Calculated properties

Stillinger-Weber (force field) gives the mercury zinc selenide HgZn3Se4 (space group P3m1) a Voigt–Reuss–Hill shear modulus of 25.21 GPa, a Hill Young's modulus EH of 66.55 GPa, a C11 of 104.3 GPa, a C12 of 47.43 GPa, a C13 of 40.06 GPa and a C33 of 92.69 GPa.
PBEsol gives the magnesium vanadium oxide Mg4VO5 (space group I4/m) (remark: not the ground state) a Voigt–Reuss–Hill shear modulus of 118.3 GPa, a Hill Young's modulus EH of 286.8 GPa, a C11 of 325.7 GPa, a C12 of 89.10 GPa, a C13 of 84.12 GPa and a C33 of 330.7 GPa.
SevenNet-0 (machine-learned potential) gives CaLaZnNbO6 (space group P1) a Voigt–Reuss–Hill shear modulus of 43.43 GPa, a Hill Young's modulus EH of 117.4 GPa, a Voigt-Reuss-Hill Poisson ratio ν_VRH of 0.351, a longitudinal sound velocity vl (polycrystalline) of 5.830 km/s, a polycrystalline shear wave velocity of 2.791 km/s and a Debye temperature from elastic wave velocities of 398.4 K.
MACE-MPA-0 (machine-learned potential) predicts that the scandium indium gallium sulfide Sc6InGa2S3 (space group C2/m) has a Voigt–Reuss–Hill shear modulus of 45.27 GPa, a Hill Young's modulus EH of 115.5 GPa, a highest phonon frequency at q = 0 for the cell used in the calculation of 335.1 1/cm, an enthalpy of mixing ΔH_mix from the R-3m end members Sc2InS and Sc2GaS of 17.34 meV per atom, a Voigt-Reuss-Hill Poisson ratio ν_VRH of 0.276 and a longitudinal sound velocity vl (polycrystalline) of 5.825 km/s.
PBEsol gives the cesium rubidium nickel oxide Cs3RbNi2O4 (space group Amm2) a Voigt–Reuss–Hill shear modulus of 10.28 GPa, a Hill Young's modulus EH of 27.24 GPa, a highest phonon frequency at q = 0 for the cell used in the calculation of 838.1 1/cm, a largest on-site spin moment of 1.201 μB, an enthalpy of mixing ΔH_mix from the I4/mmm end members Cs2NiO2 and Rb2NiO2 of 5.318 meV per atom and a Voigt-Reuss-Hill Poisson ratio ν_VRH of 0.325.
MACE-MPA-0 (machine-learned potential) predicts that the Ca-Pd-Sn compound Ca2PdSn3 (space group Cm) has a Voigt–Reuss–Hill shear modulus of 17.80 GPa, a Hill Young's modulus EH of 47.48 GPa, a Voigt-Reuss-Hill Poisson ratio ν_VRH of 0.334, a longitudinal sound velocity vl (polycrystalline) of 3.510 km/s, a polycrystalline shear wave velocity of 1.752 km/s and a Debye temperature from elastic wave velocities of 197.8 K.
SevenNet-l3i5 (machine-learned potential) predicts that the cesium iridium selenide CsIrSe2 (space group R3m) has a Voigt–Reuss–Hill shear modulus of 22.93 GPa, a Hill Young's modulus EH of 60.91 GPa, a C11 of 93.83 GPa, a C12 of 40.41 GPa, a C13 of 42.62 GPa and a C33 of 93.26 GPa.
PET-OMat-S (machine-learned potential) gives the Nb-Pt compound Nb5Pt (space group Cmmm) a Voigt–Reuss–Hill shear modulus of 53.01 GPa, a Hill Young's modulus EH of 145.4 GPa, a Voigt-Reuss-Hill Poisson ratio ν_VRH of 0.371, a longitudinal sound velocity vl (polycrystalline) of 5.020 km/s, a polycrystalline shear wave velocity of 2.271 km/s and a Debye temperature from elastic wave velocities of 292.2 K.
PET-OMAD-S (machine-learned potential) predicts that MgSiPAs (space group I2_12_12_1) has a Voigt–Reuss–Hill shear modulus of 25.97 GPa, a Hill Young's modulus EH of 68.87 GPa, a Voigt-Reuss-Hill Poisson ratio ν_VRH of 0.326, a longitudinal sound velocity vl (polycrystalline) of 5.799 km/s, a polycrystalline shear wave velocity of 2.946 km/s and a Debye temperature from elastic wave velocities of 351.0 K.
PBEsol gives the sodium yttrium silver selenide NaY2AgSe4 (space group P2/m) a Voigt–Reuss–Hill shear modulus of 22.39 GPa, a Hill Young's modulus EH of 58.99 GPa, a Voigt-Reuss-Hill Poisson ratio ν_VRH of 0.317, a longitudinal sound velocity vl (polycrystalline) of 3.921 km/s and a polycrystalline shear wave velocity of 2.029 km/s.
PET-OMAD-S (machine-learned potential) gives the Nb-Pt-Al compound NbPtAl2 (space group P4/mmm) a Voigt–Reuss–Hill shear modulus of 50.90 GPa, a Hill Young's modulus EH of 138.1 GPa, a C11 of 239.9 GPa, a C12 of 77.10 GPa, a C13 of 156.0 GPa and a C33 of 207.8 GPa.
PET-OMat-S (machine-learned potential) gives W2AgRh (space group Pmm2) a Voigt–Reuss–Hill shear modulus of 77.00 GPa, a Hill Young's modulus EH of 208.4 GPa, a Voigt-Reuss-Hill Poisson ratio ν_VRH of 0.353, a longitudinal sound velocity vl (polycrystalline) of 4.702 km/s, a polycrystalline shear wave velocity of 2.240 km/s and a Debye temperature from elastic wave velocities of 299.9 K.